DFT results

Formula & Space group & System & Method & Result \\
\hline
PdGe64 & R-3m & (01-12) surface & r2SCAN & workfunction 4.7 eV \\
Cd2SnGeN4 & I-42m & - & r²SCAN+rVV10 & modulus of elasticity in shear 58 GPa; E 155 GPa \\
HfPd3 & P6_3/mmc & (10-13) surface & r2SCAN & workfunction 4.4 eV \\
AgMg2GaSe4 & I-42m & - & HSEsol & calculated bandgap energy 2.4 eV \\